DFT results

- Au2AgCu (P4/mmm): DFT-PBEsol product of resistivity and electron mean free path, averaged over directions 8.798 10⁻¹⁶ Ω m², bulk resistivity × MFP, basal plane 8.047 10⁻¹⁶ Ω m², ρ0λ along c 10.82 10⁻¹⁶ Ω m², Poisson's ratio (Voigt–Reuss–Hill average) 0.399, vL (polycrystal) 3.654 km/s, isotropic aggregate VS 1.497 km/s